Calculated properties

SevenNet-0 (machine-learned potential) predicts that Cd2Hg3ZnS6 (Cm, #8) has an incompressibility of 52 GPa.